Simulation summary

ThSi2-type YSi2 by r2SCAN → lattice constant a 3.994 Å, lattice constant c 14.40 Å; vs lab value: a = 4.04, c = 13.42 Å (alpha-ThSi2 type)
trigonal CdPb2SeTe2 [P3m1, #156] by HSE06 → lattice constant a 4.421 Å, lattice constant c 10.81 Å, density 7.815 g/cm³, mean distance to the nearest neighbour 3.076 Å, shortest distance between two atoms 2.956 Å
palmierite-type Nb2Ba3O8 [R-3m, #166], Se atom occupying a Nb lattice site (SeNb), 1 of 4 replaced by PBEsol → lattice constant a 5.997 Å, lattice constant c 21.08 Å, mean distance from the doped site to its 4 nearest neighbours 1.792 Å, change in volume per atom -0.875 %
Zr3VC2 [P63/mmc] by r2SCAN (remark: not the ground state) → lattice constant a 3.303 Å, lattice constant c 19.81 Å
cubic Cu5Mg [F-43m, #216], Pb atom occupying a Mg lattice site (PbMg), 1 of 4 replaced by r2SCAN → lattice constant a 6.834 Å, mean distance from the doped site to its 16 nearest neighbours 2.929 Å, change in volume per atom 2.331 %
orthorhombic W3Ta13 [Amm2, #38] by r2SCAN → lattice constant a 6.536 Å, lattice constant b 9.259 Å, lattice constant c 9.299 Å
triclinic Zr5HfN5 [P-1, #2] by r2SCAN → lattice constant a 4.589 Å, lattice constant b 5.618 Å, lattice constant c 6.453 Å
cubic Co2La [Fd-3m, #227], Rh atom occupying a Co lattice site (RhCo), doped with 6.25% rhodium by PBEsol → lattice constant a 7.179 Å, mean distance from the doped site to its 6 nearest neighbours 2.618 Å, change in volume per atom 1.610 %